a shorted capacitor of wurtzite Zn0.67Mg0.33O (0001) between Nb-ended NbN(111) electrodes, 8 cation planes thick, ordered alloy with zigzag chains of the rarer cation, rock-salt NbN strained to fit the film, single domain, at the interface that the polarization points away from
functional: r2SCAN+rVV10
remark: not checked against measurements; an interface reacted
areal number density of film Mg to electrode Nb contacts: 11.0 per nm²
minimum distance between Mg in the film and Nb in the electrode: 3.15 Å
average Mg(film)–Nb(electrode) contact distance: 3.29 Å